Calculated properties

Ta3Hf2N5 (Amm2) by DFT (LDA) → mean density of states in a window of roughly ±0.2 eV centred on E_F 0.444 states/eV per atom
hexagonal WSiC2 (#186), +3% [11-20] uniaxial strain by DFT-r2SCAN → mean density of states in a window of roughly ±0.2 eV centred on E_F 0.314 states/eV per atom
hexagonal rubidium graphite (#191), +3% (0001) biaxial strain by PBE+D3(BJ) → mean density of states in a window of roughly ±0.2 eV centred on E_F 0.242 states/eV per atom
beta-AuMn by DFT-PBE (remark: not the ground state) → mean density of states in a window of roughly ±0.2 eV centred on E_F 0.570 states/eV per atom, mean Fermi speed 6.625 10⁵ m/s, spin polarization near the Fermi level -45.67 %, largest single-site spin moment (m_max) 3.933 μ_B; vs experiment: AuMn (body-centred tetragonal, c/a < 1, P4/mmm): ordered moment 4.2 μB (for Mn)